DFT results

| compound | space group | theory | number of 4d electrons per zirconium atom in filled states | E_F-referenced center of mass of the occupied Zr 4d partial DOS [eV] | number of 3d electrons per cobalt atom in filled states | E_F-referenced center of mass of the occupied Co 3d partial DOS [eV] | number of 3d electrons per zinc atom in filled states | E_F-referenced center of mass of the occupied Zn 3d partial DOS [eV] |
|---|---|---|---|---|---|---|---|---|
| Zr2CoZn | Amm2 | r2SCAN | 3.3 | -1.78 | 7.8 | -2.13 | 9.9 | -7.39 |